[HSE06 hybrid DFT] near-interface oxygen vacancy in a-Al₂O₃/a-InGa₃Zn₂O₈, 2.6 Å into the amorphous InGa3Zn2O8 from interface 1 (remark: one site in one model; one charge is only metastable; the glass itself may hold the carrier; includes a wider rearrangement of the stack; a lower structure may be missing; this method missed its lab check): +2/+1 trap level above the valence band edge of amorphous InGa₃Zn₂O₈ = 3.22 eV
[HSE06 hybrid DFT] near-interface oxygen vacancy in a-HfO₂/a-InGa₃Zn₂O₈, 1.4 Å into the amorphous InGa3Zn2O8 from interface 1 (remark: one site in one model; a metastable level; the glass itself may hold the carrier; includes a wider rearrangement of the stack; this method missed its lab check): +1/0 trap level above the valence band edge of amorphous InGa₃Zn₂O₈ = 2.10 eV